DFT-HSE06 predicts that tetragonal AgNiTi₄ [P4/mmm, tetragonal] ((110) biaxial strain, ε∥ = +2%, ε⊥ = 0) has an electronic DOS in a window of about ±0.2 eV centered on the Fermi energy of 0.538 states/eV per atom, an elastic strain energy of 11.04 meV/atom and a mean in-plane stress (negative in compression) of 5.242 GPa.
DFT-r2SCAN predicts that orthorhombic CoGeHf [Pnma, orthorhombic] ((001) biaxial strain, ε = +1.2%) has an average volume per atom of 15.1 Å³ per atom.
PET-OMat-S (machine-learned potential) predicts that trigonal Ge₄Rh [P3₁21, trigonal] has an average volume per atom of 18.0 Å³ per atom.
DFT-PBEsol gives rhombohedral AgInSe₂ [R3m, rhombohedral] an electronic DOS in a window of about ±0.4 eV centered on the Fermi energy of 0.175 states/eV per atom.